Computed values

## Cs2Co3ScF12 (space group P-1)
r2SCAN+U results
Curie Weiss temperature: -160 K

## CuMnTe3 (space group P-1)
r2SCAN+rVV10 results
volume: 26.0 Å³ per atom